Computed values

ZrSi2-type HfSi2, averaged over orientations, single crystal with fully diffuse surfaces | r²SCAN+SOC + a Boltzmann size-effect model (remark: not checked against measurements; its bulk resistivity comes from a calculation that missed its lab check) | square-wire resistivity at 295 K (5 nm wide): 77.8 μΩ cm | square-wire resistivity at 295 K (10 nm wide): 50.2 μΩ cm | square-wire resistivity at 295 K (20 nm wide): 36.0 μΩ cm | square-wire resistivity at 295 K (50 nm wide): 27.6 μΩ cm
delta-Al3Pd2, r2SCAN structure | r²SCAN+SOC + Boltzmann transport with a constant mean free path (remark: not checked against measurements) | transverse orbital magnetoresistance Δρ/ρ (averaged over three axes, with field times mean free path at 100 T nm): 0.72 % | transverse orbital magnetoresistance Δρ/ρ (averaged over three axes, with field times mean free path at 1000 T nm): 25 % | longitudinal orbital magnetoresistance Δρ/ρ (averaged over three axes, with field times mean free path at 100 T nm): 0.27 % | longitudinal orbital magnetoresistance Δρ/ρ (averaged over three axes, with field times mean free path at 1000 T nm): 6.5 %
a-Si3N4 (NH2 areal density = 4.3 nm⁻², NH areal density = 4.3 nm⁻²), etch step (*N)SiF3 + HF(g) + H2O(g) → *NH + H2O(g) + SiF4(g) (HF breaking the last Si-N back bond, with H2O as the proton's relay; once the site has reacted with 2 HF; the site also has a dative bond to *NH2), at the Si that starts bonded to F at 1.61, F at 1.61, F at 1.63, N at 1.72 and N at 2.15 Å, whose 1.72 Å bond breaks, 1.16 nm² cell | r²SCAN+rVV10 (remark: its edge-sharing tetrahedra may be unusually reactive; one patch of a glass that a learned potential made; one site of one small amorphous model; the surface is metastable, as it has a lower form) | length of the new N-H bond in the product: 1.02 Å
amorphous Si2N2O with 1.7 NH2, 3.4 OH and 3.4 NH per nm², etch step (*NH)2(*O)SiF + HF(g) + NH3(g) → (*NH)(*O)SiF2 + *NH2 + NH3(g) (HF breaking the Si-N back bond, with NH3 as the proton's relay), at the Si that starts bonded to F at 1.59, O at 1.64, N at 1.69 and N at 1.71 Å, whose 1.71 Å bond breaks, 1.18 nm² cell | rev-vdW-DF2//r²SCAN+rVV10 (remark: not checked against measurements; one patch of a glass that a learned potential made; one site of one small amorphous model; the surface is metastable, as it has a lower form) | co-adsorption energy of both molecules before reaction (negative if bound): -1.27 eV
the reaction RuOF* → RuO* + F* on Ru(0001) precovered with 13.8 Zn per nm², 1.02 nm² cell | r²SCAN+rVV10//rev-vdW-DF2 (remark: the same calculation in rev-vdW-DF2 missed its lab check on clean surfaces' barriers; the surface itself rearranges) | reverse activation barrier from the separately adsorbed products: 0.65 eV
Σ13 (510)[001] symmetric tilt grain boundary in rock-salt MgO | HSE06 (remark: not checked against measurements) | work of separation: 0.97 J/m²
polar orthorhombic (Pca21) HfO2 with Be on 9.38% of the cation sites and compensating vacancies on 4.69% of the O sites, stress-free, one quasi-random Hf29Be3O61 cell | LDA (remark: not checked against measurements; the polar phase is strongly distorted; a more distorted form of the stress-free polar phase is lower) | Hill bulk modulus: 209 GPa | Hill shear modulus: 88 GPa
amorphous Ta2O5 with 4.7 OH per 100 Å² of surface, HfCl4 adsorbed on a full inhibitor layer of trimethoxy(propyl)silane (bound by Si(nPr)(OMe)3 + H* → SiC5H13O2* + CH4O; 1.6 per nm²), 1.27 nm² cell, gas at 10 Pa | transition-state theory on r²SCAN+rVV10 (remark: not checked against measurements; one patch of a glass that a learned potential made; the slab has a lower form; with estimated vibrations) | log10 of the equilibrium fractional coverage by the intact molecule, ignoring reactions (250 °C): -0.1